We ran r2SCAN on half-Heusler SnPtTi and found that its net magnetic moment μ is 0.0 μ_B/atom.
We ran r2SCAN on tetragonal SnBa3N in P4/mmm, tetragonal and found that its ρ is 5.32 g/cm3, its energy relative to the most stable decomposition products is 63 meV/atom, its cohesive energy per atom is 3.52 eV per atom and its total DOS at the Fermi energy is 0.61 per eV per atom.
We ran r2SCAN on a (010) slab of orthorhombic CuZrHfSi4 in Cmcm, orthorhombic and found that its work function φ is 4.2 eV.
When orthorhombic AlYN2 in Pmc21, orthorhombic is calculated with G0W0 from r2SCAN, the bandgap calculated with G0W0 is 2.88 eV.
We ran RPBE on a (111) slab of cubic Cu7Li in Fm-3m, cubic (remark: relaxed again to a volume 8% larger than its try's) and found that its RPBE ΔE_ads(*H) is -0.19 eV, its ΔE_ads(OH) at the RPBE level is -0.28 eV and its difference in adsorption energy (H minus OH) calculated with the RPBE functional is 0.09 eV.
We ran r2SCAN+rVV10 on orthorhombic Zn4Pt4La3 in Immm, orthorhombic and found that its Wulff shape elongation is 1.03, its equilibrium morphology flatness is 1.108, its Wulff area ratio A_{hkl}/A_total for the dominant form is 28 %, its average surface energy γ_avg of the Wulff particle is 1.29 J m-2, its E_f of a 5 nm nanoparticle is -0.736 eV per atom and its Wulff shape sphericity Ψ is 0.96.
We ran r2SCAN on a (104) slab of tetragonal AgPt4Fe3 in P4/mmm, tetragonal (slab: large) and found that its meta-GGA (r2SCAN) adsorption energy for *N is 0.08 eV, its meta-GGA (r2SCAN) adsorption energy for *O is -0.29 eV and its r²SCAN adsorption energy difference ΔE_N* − ΔE_O* is 0.37 eV.
When monoclinic Sn3GeO5 in P21, monoclinic is calculated with r2SCANh, the heat of formation is -1.4 eV per atom.
We ran r2SCAN on rhombohedral RbSbF6 in R-3, rhombohedral and found that its r2SCAN-calculated ε_inf is 2.07.
When a (010) slab of orthorhombic GaNdTe2 in Pmc21, orthorhombic is calculated with r2SCAN+rVV10, the work function φ is 4.1 eV.
We ran PBEsol on monoclinic V2CoSe4 in C2/m, monoclinic and found that its heat of formation is -0.6 eV per atom.
When a (10-14) slab of rhombohedral GeAs2Te4 in R3m, rhombohedral is calculated with r2SCAN+D4, the E_surf is 0.4 J m-2.